[DFT (r2SCAN)] CaLa2CoBi (P4/mmm), neutral Bi interstitial, 30-atom cell, from the pure elements: defect formation enthalpy ΔH_f = 1.66 eV
[DFT (r2SCAN)] MgRh2In (Fm-3m, No. 225): electronic density of states near the Fermi level (within about 0.4 eV) = 0.331 states/eV per atom
[hybrid DFT (HSE06)] SrHgPb (P63mc, No. 186), (11-20) facet, 10.0 Å slab: calculated E_g^dir = 0.199 eV
[DFT (r2SCAN)] TiCoAl2 (R3m, No. 160), (11-20) facet, 4.3 Å slab: mean nearest-neighbour (NN) spacing = 2.405 Å, z_max − z_min of the slab's atomic positions = 3.164 Å, minimum interatomic distance = 2.230 Å
[WC] Y2ScInN4 (Cmmm), neutral N vacancy (next to 1 In, 1 Sc and 4 Y), 32-atom cell, from the pure elements (remark: doubtful: it includes the strain energy of another functional's geometry): defect formation enthalpy ΔH_f = 3.45 eV
[PBEsol+D3(BJ)] Ga4NP2As (P-4m2, No. 115), point defect V_{As}^{0}, 32-atom supercell, referenced to the pure elements (remark: doubtful: it includes the strain energy of another functional's geometry): defect formation enthalpy ΔH_f = 2.71 eV
[r2SCAN-L] YScPd (P-62m), (10-10) surface, 18.3 Å film: work function φ = 2.80 eV
[HISS] Nb2RuIr3 (P2/m, No. 10): calculated E_g = 0.00 eV
[DFT-PBEsol] LaAuPb (Cmc21, No. 36), point defect Ce_{La}, 1 out of 8: substitution energy = 0.64 eV
[DFT-PBEsol] Hf10NiPd (C2/m, No. 12): electronic density of states near the Fermi level (within about 0.4 eV) = 1.151 states/eV per atom
[HSE06@PBE] rhombohedral KO3I, (11-20) facet, 12.3 Å slab: calculated E_g = 4.22 eV [experimental value: bulk KO3I (P1): optical gap = 4.02 eV (single crystal, 298 K, optical absorption edge)]
[DFT-PBEsol] Co2AuSi4 (R-3m, No. 166), point defect Ga_{Si} (10-fold site), 1 out of 16: substitution energy = 0.86 eV